DFT results

1. one Cu adatom at the A step of Ti(0001), the step with a square microfacet: transition-state theory on r²SCAN+rVV10 with PBEsol's prefactor (remark: this method missed its lab check on barriers) rate per path of hopping along the step's foot (25 °C) 1e+07 s⁻¹, rate per path of hopping along the step's foot (100 °C) 1.3e+08 s⁻¹, rate per path of hopping along the step's foot (250 °C) 2.3e+09 s⁻¹, rate per path of hopping along the step's foot (400 °C) 1.1e+10 s⁻¹
2. Cu/Cu(111), single adatom at a B-type step with alternating Cu and Ru edge atoms: transition-state theory on RPBE with PBEsol's prefactor (remark: the same calculation in r2SCAN+rVV10 missed its lab check on barriers; the added element's arrangement is assumed) rate per path of hopping along the step's foot (25 °C) 1.4e+07 s⁻¹, rate per path of hopping along the step's foot (100 °C) 1.6e+08 s⁻¹
3. a single Sn adatom at an A step (with a square microfacet) of Co(0001): transition-state theory on RPBE (remark: the same calculation in r2SCAN+rVV10 missed its lab check on barriers) rate per path of hopping along the step's foot (25 °C) 3.1e+08 s⁻¹, rate per path of hopping along the step's foot (100 °C) 1.7e+09 s⁻¹, rate per path of hopping along the step's foot (250 °C) 1.3e+10 s⁻¹, rate per path of hopping along the step's foot (400 °C) 3.8e+10 s⁻¹
4. a single Zr adatom at a close-packed step of W(110): transition-state theory on PBEsol with r²SCAN+rVV10's prefactor (remark: the same calculation in r2SCAN+rVV10 missed its lab check on barriers) rate per path of hopping along the step's foot (25 °C) 240 s⁻¹, rate per path of hopping along the step's foot (100 °C) 25000 s⁻¹, rate per path of hopping along the step's foot (250 °C) 4.8e+06 s⁻¹, rate per path of hopping along the step's foot (400 °C) 9e+07 s⁻¹